Simulation summary

crystal	theory	remark	E_th (thermochemical, 0 K) [eV]
gas-phase negative ion formation via e⁻ + RhBr(CO)2 → Rh(CO)2 + Br⁻	B2GP-PLYP-D3(BJ)//ωB97X-D3(BJ)	not checked against measurements	-0.06
gas-phase ion-pair formation e⁻ + ZnMe(NSi2H6) → ZnMe⁺ + NSi2H6⁻ + e⁻	ωB97M-V//ωB97X-D3(BJ)	not checked against measurements	8.35
gas-phase dissociative ionization e⁻ + SiF4(NMe3) → SiF4⁺ + NMe3 + 2 e⁻	PBE0-D3(BJ)//ωB97X-D3(BJ)	not checked against measurements	15.43
gas-phase ion-pair formation e⁻ + InMeI2 → InMeI⁺ + I⁻ + e⁻	ωB97M-V//ωB97X-D3(BJ)	not checked against measurements	6.51